Calculated properties

Cl at the symmetric Σ9 (221)[1-10] tilt GB in Mo (bcc), Mo-site substitution, solute areal density 3.36 nm⁻²
functional: r2SCAN + Landauer transport
remark: this method missed its lab check on pure metals' clean boundaries; may not be converged
impurity-induced excess boundary resistance (resistance × area): 0.478 fΩ m²
area-specific resistance: 1.37 fΩ m²
electron reflection coefficient R (mean): 62.1 %
Landauer G/A: 0.4531 ×10¹⁵ S/m²